Computed values

SnPtSe2S2, sheet
functional: r²SCAN
formation energy: -0.47 eV/atom

trigonal La2ScTl9 (space group P-3m1)
functional: GGA-PBEsol
formation energy: -0.31 eV/atom